First-principles data

ωB97X-D3(BJ) run on the transition state of the gas-phase protolysis NbCl5 + (CH3)3CNH2 → Nb((CH3)3CNH)Cl4 + HCl, singlet path finished: H-Cl distance (forming bond) = 1.39 angstrom, Mayer bond order of the forming H-Cl bond = 0.73
ωB97X-D3(BJ) run on transition state of the gas-phase reaction MoOCl4 + Si(OH)(CH3)(OSiH3)2 → MoO(OSi(CH3)(OSiH3)2)Cl3 + HCl, singlet path; second reactant: a molecular model of a silanol beside a methyl; surface modeled: a low-k organosilicate finished: H-Cl distance (forming bond) = 1.54 angstrom, Mayer bond order of the forming H-Cl bond = 0.54
ωB97X-D3(BJ) run on encounter complex in the gas-phase protolytic reaction of MoOCl4 with H2O2 yielding MoO(OOH)Cl3 and HCl, multiplicity = 1 finished: distance between the H and Cl atoms that become bonded in the reaction = 2.31 angstrom, Mayer bond order (MBO) of the H–Cl bond created during the reaction = 0.07
ωB97X-D3(BJ) run on transition state for the gas-phase protolysis reaction RuCl4 + CH3OH → Ru(CH3O)Cl3 + HCl, singlet-state reaction finished: H-Cl distance (forming bond) = 1.54 angstrom, Mayer bond order of the forming H-Cl bond = 0.55
ωB97X-D3(BJ) run on transition state of the gas-phase reaction MoOCl4 + Si(OH)2(OSiH3)2 → MoO(OSi(OH)(OSiH3)2)Cl3 + HCl, singlet path; second reactant: a molecular model of a geminal silanol; surface modeled: silica finished: H-Cl distance (forming bond) = 1.54 angstrom, Mayer bond order of the forming H-Cl bond = 0.54
ωB97X-D3(BJ) run on the reactant complex of the gas-phase protolysis MoOCl4 + HCOOH → MoO(HCOO)Cl3 + HCl, singlet finished: distance between the H and Cl atoms that become bonded in the reaction = 2.14 angstrom, Mayer bond order (MBO) of the H–Cl bond created during the reaction = 0.12
ωB97X-V run on gas-phase silyl-transfer TS leading from the reactants WOCl4 and SiH2Cl2 to the products WO(SiHCl2)Cl3 and HCl, singlet-state reaction finished: H-Cl distance (forming bond) = 1.61 angstrom, Mayer bond order of the forming H-Cl bond = 0.39
ωB97X-D3(BJ) run on TS for the gas-phase reaction of MoCl5 with C6H5OH to give Mo(OC6H5)Cl4 and HCl, doublet path; second reactant: a molecular model of a phenolic hydroxyl; surface modeled: an oxidised carbon mask, or a resist finished: H-Cl distance (forming bond) = 1.45 angstrom, Mayer bond order of the forming H-Cl bond = 0.64
ωB97X-D3(BJ) run on encounter complex in the gas-phase protolytic reaction of ZrCl4 with HCOOH yielding Zr(HCOO)Cl3 and HCl, multiplicity = 1 finished: distance between the H and Cl atoms that become bonded in the reaction = 2.11 angstrom, Mayer bond order (MBO) of the H–Cl bond created during the reaction = 0.14
ωB97X-D3(BJ) run on TS for the gas-phase reaction of MoOCl4 with SiH3OH to give MoO(OSiH3)Cl3 and HCl, singlet path; second reactant: a molecular model of a lone silanol, in its smallest model; surface modeled: silica finished: H-Cl distance (forming bond) = 1.53 angstrom, Mayer bond order of the forming H-Cl bond = 0.55
ωB97X-D3(BJ) run on gas-phase reaction HfCp2Cl2 + cyclo[NHSiH2NHSiH2] → Hf(cyclo[NSiH2NHSiH2])Cp2Cl + HCl, second reactant: a molecular model of a silazane ring of two Si; surface modeled: silicon nitride finished: length of the new hydrogen–chlorine bond in the second reaction product = 1.28 angstrom, Mayer bond order (MBO) of the newly formed H–Cl bond in the second product = 0.99
ωB97X-D3(BJ) run on the gas-phase reaction HCl + SiH3OSiOSiH3 → SiHCl(OSiH3)2, second reactant: a molecular model of a twofold Si, which is a silylene; surface modeled: silica finished: H–Cl distance in the product (broken bond) = 2.90 angstrom, MBO of the broken H–Cl bond in the product = 0.00, newly formed H–Si bond distance in the product = 1.47 angstrom, H–Si Mayer bond order in the product (new bond) = 0.97, newly formed Si–Cl bond distance in the product = 2.06 angstrom, Si–Cl Mayer bond order in the product (new bond) = 1.12